* c-Si, nearest-neighbor Cᵢ–C_{Si} pair, charge -1, spin 1/2, about C2v symmetry, nucleus: Si with 4 Si at 2.34 to 2.36 Å, 5.49 Å from the atom with the most spin, mean of 4 alike: PBEsol on HSE06 geometries (remark: the isotropic part lacks core polarization) isotropic hyperfine constant a(²⁹Si) -11.9 MHz, ²⁹Si anisotropic hyperfine parameter b (with A∥ = a + 2b) -0.87 MHz